Computed values

MgCuAs in P63mc, (10-10) surface, 14.2 Å film by PET-OMat-S (machine-learned potential) => specific surface energy 1.0 J/m²
cubic V<sub>3</sub>Si, Cr replacing vanadium (Cr<sub>V</sub>), 8.33% Cr by r2SCAN (remark: doubtful: the cells may differ in a second way, such as a distortion that only some of them made, so their differences needn't come from the stated change) => average distance from the impurity site to the 14 nearest atoms 2.695 Å